Zn-site-doped ZnSe (F-43m) with 6.9×10²⁰ In atoms per cm³ (3.12% of that sublattice), without spin-orbit coupling, periodic arrangement of neutral dopant atoms, undoped bulk r2SCAN cell dimensions | LAK on r²SCAN geometries (remark: not checked against measurements; a negative gap means that bands overlap; its carriers are neither clearly free nor bound) | calculated gap between the doped cell's filled and empty bands (at the sampled k-points): -0.225 eV
2H-MoTe2 (P63/mmc) with Os on 4.17% of the Mo sites (5.4×10²⁰ cm⁻³), bulk layered crystal, periodic array of neutral dopants, at the undoped r2SCAN+rVV10 lattice, site symmetry mm2, no spin-orbit coupling | TASK on r²SCAN+rVV10 geometries (remark: not checked against measurements; other states lie between the host-like edges) | calculated gap between the doped cell's filled and empty bands (at the sampled k-points): 0.518 eV
HfS2 (P-3m1) with Nb on 2.08% of the Hf sites (3.1×10²⁰ cm⁻³), bulk layered crystal, periodic array of neutral dopants, at the undoped r2SCAN+rVV10 lattice, site symmetry 2/m, no spin-orbit coupling | TASK on r²SCAN+rVV10 geometries (remark: not checked against measurements; another form is close in energy, and other methods may prefer it; other states lie between the host-like edges) | calculated gap between the doped cell's filled and empty bands (at the sampled k-points): 0.389 eV